DFT results

Rh Σ11(332) grain boundary / r2SCAN meta-GGA / interfacial energy of the grain boundary: 1.20 J/m^2 / GB expansion eGB: 0.233 Å / specific resistance: 0.3095 fΩ m²
second configuration of the (31-40) grain boundary in ruthenium / PET-MAD (a learned potential) / interfacial energy of the grain boundary: 1.72 J/m^2 / GB expansion eGB: 0.285 Å
Σ17(410) grain boundary in Cu (structure 2) / LDA (Quantum ESPRESSO, on a learned potential's structure) / interfacial energy of the grain boundary: 1.39 J/m^2
Mo Σ11(113) grain boundary / PET-MAD (a learned potential) / interfacial energy of the grain boundary: 1.77 J/m^2 / GB expansion eGB: 0.207 Å
Σ = 13 (320) boundary in iridium / PET-MAD (a learned potential) / interfacial energy of the grain boundary: 1.73 J/m^2 / GB expansion eGB: 0.343 Å